First-principles data

DFT-PBEsol gives Ti5SiN8 (R-3m) (at 10 GPa) a unit cell dimension a of 5.864 angstrom, a cell length c of 14.03 angstrom, a theoretical density of 4.524 g/cm^3, a mean nearest-neighbour (NN) spacing of 1.915 angstrom and an average distance from the Ti site to its first coordination shell of 1.983 angstrom.
PBE+U predicts that FeSO3F (P2_1/c) has a unit cell dimension a of 4.994 angstrom, a b-axis lattice constant of 5.334 angstrom, a cell length c of 12.04 angstrom and a conventional unit-cell parameter β of 105.3 deg.
DFT-PBEsol predicts that Pb2FeNbO6 (Fm-3m) (non-spin-polarized) has a unit cell dimension a of 7.788 angstrom, a theoretical density of 9.268 g/cm^3 and a mean nearest-neighbour (NN) spacing of 2.084 angstrom. When PbNb0.5Fe0.5O3 (alloy, rhombohedral perovskite, R3m) is measured, the density is 8.47 g/cm³ (ceramic, 298 K, X-ray density, X-ray diffraction).
DFT-PBE gives CoNiO2 (P2/m) (under biaxial strain of -1% in the (010) plane) a unit cell dimension a of 3.001 angstrom, a b-axis lattice constant of 2.928 angstrom, a cell length c of 4.212 angstrom, a theoretical density of 6.713 g/cm^3, a mean nearest-neighbour (NN) spacing of 2.097 angstrom and a minimum first-shell coordination distance d_min of Co of 2.097 angstrom.
PBE+D3(BJ) gives BiSbSeTe2 (Cm) a unit cell dimension a of 19.92 angstrom, a b-axis lattice constant of 4.249 angstrom, a cell length c of 7.345 angstrom, a theoretical density of 7.172 g/cm^3, a mean nearest-neighbour (NN) spacing of 2.937 angstrom and a conventional unit-cell parameter β of 97.84 deg.
DFT-PBE predicts that Te2SeO9 (P-3m1) (remark: doubtful) has a unit cell dimension a of 5.361 angstrom, a cell length c of 6.568 angstrom and a mean nearest-neighbour (NN) spacing of 1.868 angstrom.
DFT-PBEsol predicts that InAgO (Cmme) (at 6 GPa) has a unit cell dimension a of 6.974 angstrom, a b-axis lattice constant of 8.653 angstrom, a cell length c of 3.236 angstrom, a theoretical density of 8.119 g/cm^3, a mean nearest-neighbour (NN) spacing of 2.139 angstrom and an average Ag-site bond length (2 nearest neighbors) of 2.106 angstrom.
DFT-PBEsol predicts that MnVP2 (Pmn2_1) has a unit cell dimension a of 3.071 angstrom, a b-axis lattice constant of 5.278 angstrom, a cell length c of 5.931 angstrom, a theoretical density of 5.798 g/cm^3, a mean nearest-neighbour (NN) spacing of 2.300 angstrom and a minimum first-shell coordination distance d_min of V of 2.293 angstrom.
DFT-PBEsol predicts that vanadium(IV) oxide (Imma) has a unit cell dimension a of 3.795 angstrom, a b-axis lattice constant of 5.864 angstrom, a cell length c of 8.368 angstrom, a theoretical density of 2.958 g/cm^3 and a mean nearest-neighbour (NN) spacing of 1.788 angstrom. Experiment gives VO2 (P21/c) a density of 4.68 g/cm³.
DFT-PBEsol predicts that Si3C (R3m) (at 5 GPa) has a unit cell dimension a of 3.241 angstrom, a cell length c of 18.00 angstrom, a theoretical density of 2.930 g/cm^3, a mean nearest-neighbour (NN) spacing of 1.994 angstrom, a minimum first-shell coordination distance d_min of Si of 1.891 angstrom and a largest Si–ligand distance in the first coordination shell of 2.319 angstrom.
PBE+U gives Ag6CoO4 (P63mc) a unit cell dimension a of 7.704 angstrom and a cell length c of 6.160 angstrom.
DFT (LDA) predicts that In3P2As (P3m1) (under biaxial strain of -1.5% in the (0001) plane) has a unit cell dimension a of 4.103 angstrom, a cell length c of 10.30 angstrom, a theoretical density of 5.319 g/cm^3, a mean nearest-neighbour (NN) spacing of 2.524 angstrom, a minimum first-shell coordination distance d_min of As of 2.558 angstrom and a largest As–ligand distance in the first coordination shell of 2.597 angstrom.
rev-vdW-DF2 gives WMoS4 (P-6m2) a unit cell dimension a of 3.171 angstrom, a cell length c of 12.39 angstrom, a theoretical density of 6.277 g/cm^3 and a mean nearest-neighbour (NN) spacing of 2.415 angstrom.
DFT-PBEsol predicts that InGa5Al2N8 (I-4m2) (under biaxial strain of +0.5% in the (001) plane) has a unit cell dimension a of 6.438 angstrom, a cell length c of 9.010 angstrom, a theoretical density of 5.598 g/cm^3, a mean nearest-neighbour (NN) spacing of 1.928 angstrom, a minimum first-shell coordination distance d_min of N of 1.884 angstrom and a largest N–ligand distance in the first coordination shell of 2.091 angstrom.
DFT-PBE gives Nb3Si3C4Ge2 (P3m1) (at 20 GPa) a unit cell dimension a of 3.048 angstrom, a cell length c of 19.40 angstrom, a theoretical density of 5.917 g/cm^3, a mean nearest-neighbour (NN) spacing of 2.015 angstrom and an average Nb-site bond length (4 nearest neighbors) of 2.231 angstrom.
DFT-PBEsol gives calcite-type indium(III) borate (under biaxial strain of -1.5% in the (0001) plane) a unit cell dimension a of 4.783 angstrom, a cell length c of 15.74 angstrom, a theoretical density of 5.547 g/cm^3, a mean nearest-neighbour (NN) spacing of 1.534 angstrom, a minimum first-shell coordination distance d_min of B of 1.378 angstrom and a largest B–ligand distance in the first coordination shell of 1.378 angstrom. Measurements on unstrained InBO3 (calcite type, R-3c) find a = 4.823, c = 15.456 Å.